DFT results

* HfTiB2 (space group Pmc21): r2SCAN magnetic moment 0.00 Bohr magnetons per atom
* Hf3MgCaC2O3(0001) slab (space group R3m): r2SCAN specific surface energy 1.18 J/m2
* manganese palladium platinum oxide MnPdPt2O6 (space group Cccm): r²SCAN+U formation energy -0.99 eV atom⁻¹
* zinc beryllium telluride ZnBe2Te3 (space group Imm2), temperature: 300: r2SCAN lattice contribution to the thermal conductivity at 300 K, maximized over direction (Boltzmann equation, r2SCAN functional) 24.04 W/mK, isotope-pure κph at T = 300 K, averaged over directions (BTE, r2SCAN) 22.74 W/mK, 4ph scattering rate Γ_4ph normalised by the total rate for heat-carrying modes at 300 K (BTE with r2SCAN force constants) 8.0 %, mean free path above which phonons carry half of the heat at 300 K (Boltzmann transport, r²SCAN) 148.2 nm, a-axis lattice thermal conductivity at 300 K (r2SCAN, phonon BTE) 18.24 W/mK, lattice thermal cond. κ_latt ∥ b (T = 300 K, r2SCAN, Boltzmann eq.) 24.04 W/mK
* Li4ZnP2 (space group Cc): r²SCAN+rVV10 mean linear thermal expansion coefficient at 300 K within the full quasi-harmonic approximation (r2SCAN) 25.8 ppm/°C, degree of cancellation of the positive thermal expansivity contribution by negative-γ phonon modes at T = 300 K (r2SCAN meta-GGA) 0.00 %, Young's modulus times the square of the dispersion-corrected r2SCAN mean linear thermal expansion coefficient at 300 K 58.8 J/(m³ K²)
* CuRbTeS3 (space group P213): r²SCAN+rVV10 mean refractive index change per unit pressure 109.83 10⁻³ per GPa, max. AOFM for longitudinal acoustic waves 350.17 10⁻¹⁵ s³/kg, maximum n⁷p²/(ρv) for Brillouin scattering 3719 10⁻⁹ m² s/kg
* Zr2ScN3F2 (space group Cmcm): r2SCAN theoretical density 4.32 g/cm^3, formation energy with respect to competing phases 55 meV per atom, E_coh per atom 6.56 eV atom⁻¹
* InS (space group P63/mmc): r²SCAN+rVV10 incompressibility 30 GPa
* cesium gallium phosphide CsGaP (space group P42/mcm): HSEsol magnetic moment 0.00 Bohr magnetons per atom
* Hf4NH5 (space group R3m): r2SCAN theoretical density 12.23 g/cm^3, formation energy with respect to competing phases 19 meV per atom, E_coh per atom 4.99 eV atom⁻¹, DOS(EF) 0.24 per eV per atom
* hafnium tantalum carbide Hf4Ta5C6 (space group Cm): r²SCAN, intrinsic part, bands filled at 300 K SHC for spin along the spin-current direction (r2SCAN) 187 ħ/e S/cm, spin-Hall conductivity (SHC) at the r²SCAN level -1036 ħ/e S/cm
* ZrAuIn (space group F-43m): r2SCAN theoretical density 9.90 g/cm^3, formation energy with respect to competing phases -76 meV per atom, E_coh per atom 4.45 eV atom⁻¹
* Pt-Au-In-Bi compound PtAuInBi (space group P-6m2): r2SCAN modulus of elasticity in shear 25 GPa, elastic modulus 69 GPa
* CsLiGa2S2Cl4 (space group C2/c): HSE06 calculated electronic band gap 4.76 eV
* calcium rhenium oxide CaRe2O8 (space group P-3): r2SCAN volume 16.5 A^3/atom
* As2S3 (space group C2): at 0 K, r²SCAN+rVV10 max. clamped EO coefficient rij 7.66 pm/V, highest clamped EO figure of merit n³r 134.2 pm/V, constant-strain n³r normalised by the permittivity along the field for the most favourable direction 13.74 pm/V
* strontium magnesium zinc nitride SrMgZnN2 (space group P-3m1): r2SCAN theoretical density 4.93 g/cm^3, formation energy with respect to competing phases 24 meV per atom, E_coh per atom 3.59 eV atom⁻¹
* Ba7ThB6O18 (space group R-3), temperature: 300: Boltzmann equation in r²SCAN mean phonon Γ/ω at 300 K (r2SCAN BTE) 9.02 %
* monoclinic GaInO3: r2SCAN magnetic moment 0.00 Bohr magnetons per atom
* Ta2HfMg3Nd2La2Ba2O18 (space group P-1): r2SCAN (remark: 4f moments left out) magnetic moment 0.00 Bohr magnetons per atom
* ordered Mg0.5Zn0.5Te0.5Se0.5 (space group R3m): r²SCAN+rVV10 modulus of elasticity in shear 20 GPa, elastic modulus 53 GPa
* calcium iron boride CaFeB4 (space group Pbam), double counting: fixed, bands: r2scan, kelvin: 600, wavelength: 5000: r²SCAN+DMFT at 600 K with a fixed double counting energy gap of the paramagnetic phase in the DMFT optical-response calculation 0.0 eV, DMFT reflectance at 5000 nm 74 %, absorption coefficient at a wavelength of 5000 nm from dynamical mean-field theory 16.6 per μm, ratio of DMFT to DFT optical spectral weight up to 0.5 eV 81 %, share of incident solar energy absorbed by a flat surface in DMFT 54 %, visible light transmittance of a 10 nm metal film (DMFT) 28 %
* SiPF7(010) slab (space group P1): r²SCAN+rVV10 specific surface energy 0.09 J/m2
* yttrium zirconium platinum antimonide Y2Zr3Pt6Sb6 (space group Cm): r2SCAN magnetic moment 0.00 Bohr magnetons per atom